Simulation summary

| Crystal | Symmetry | Method | Remark | ΔE_f [eV/atom] |
|---|---|---|---|---|
| LuScCF2 | C2/m | r2SCAN+D3(BJ) | - | -2.69 |
| BaIr2Si2 | I4/mmm | PBEsol | - | -0.82 |
| InAlSe3 | Cc | rev-vdW-DF2 | doubtful: it includes the strain energy of another functional's geometry | -0.67 |
| Ti3S4Se2 | Cm | optB88-vdW | doubtful: it includes the strain energy of another functional's geometry | -1.41 |
| Hg2SiS4 | I-42m | HSE06 | - | -0.47 |
| FeGe3Se2Te2 | Cm | HSE06 | not the ground state; doubtful: it relaxed to a cell whose proportions differ from the given one's by over 8% | -0.16 |
| Rh3Ga | Pm-3m | vdW-DF2 | - | -0.15 |
| Ta2GaC | R3m | HSE06 | doubtful: it includes the strain energy of another functional's geometry | -0.65 |